Simulation summary

Compound, Space group, Case, Functional, Remark, Result
manganese, "Fm-3m, cubic", "(111) surface plane, 6.1 Å thick film", MEAM (force field), -, surface energy 1.33 J/m²
Ga2 In1 S1 Se2, "Cm, monoclinic", -, PET-OMAD-S+D3(BJ) (machine-learned potential), -, volume 23.5 Å³ per atom
2H-tungsten ditelluride, -, "sheet, 1-layer", revTPSS, -, electron affinity 3.63 eV
C5 Ge1 Si6, "Pmm2, orthorhombic", -, rSCAN, -, density of states within about 0.4 eV of the Fermi level 0.077 states/eV per atom
Ge1 Si1 Ti1, -, "(010) film, thickness t ≈ 8 Å (ordered-cell indices), Sn substitution at the outermost Ge sites", PW91, -, work function 4.23 eV
ordered Hg₂Sn₀.₅Ge₀.₅Se₄, "C2, monoclinic", -, PBE, -, density 6.610 g/cm³; mean distance to the nearest neighbour 2.562 Å; lattice constant a 8.300 Å; lattice constant b 11.85 Å; lattice constant c 8.304 Å; β of the conventional cell 90.06 °
ReMo3S3Se2Te3, Cm, -, r2SCAN+D3(BJ)-ATM, doubtful: it includes the strain energy of another functional's geometry, formation energy -0.54 eV per atom
Ge3 P1 Si8, "Cm, monoclinic", large pair separation, MACE-MPA-0 (machine-learned potential), "doubtful: the cells may differ in a second way, such as a distortion that only some of them made, so their differences needn't come from the stated change", interaction energy of the pair (negative for attraction) -0.088 eV
Ge1 Si1 Ti1 W1, "Pmm2, orthorhombic", "neutral Ge vacancy defect (next to 2 Ge, 4 Si, 4 Ti and 2 W), 32-atom supercell", PBEsol, -, density of states within about 0.4 eV of the Fermi level 0.540 states/eV per atom
TiPtS4, P-3m1, -, r2SCAN+rVV10, -, density of states within about 0.4 eV of the Fermi level 0.145 states/eV per atom
rammelsbergite (nickel diarsenide), "Pnnm, orthorhombic", "(100) surface plane, 9.5 Å thick film", PBEsol, -, mean distance to the nearest neighbour 2.280 Å; distance between the film's outermost nuclei 8.857 Å; shortest distance between two atoms 2.239 Å
Co2 Ni1 Si6, "I4/mmm, tetragonal", "(100) surface plane, 5.7 Å thick film", LDA, -, density of states within about 0.2 eV of the Fermi level 0.489 states/eV per atom
Re1 W4, "R-3m, rhombohedral", "(0001) surface plane, 13.6 Å thick film", r2SCAN, -, work function 4.01 eV
WMoS3Se, P3m1, "neutral Se-on-Mo antisite, 24-atom cell", PBEsol, -, calculated widest gap near the Fermi level 0.376 eV; calculated gap between filled and empty levels 0.000 eV
Hf1 N3 Ti1 Zr1, "Imm2, orthorhombic", -, PBE, -, lattice constant a 3.169 Å; lattice constant b 4.487 Å; lattice constant c 9.497 Å
Ir2 Zn11, "I-43m, cubic", "neutral Zn vacancy defect (12-fold site), 26-atom supercell, Ir-rich conditions", PET-OMat-S (machine-learned potential), -, formation energy 0.31 eV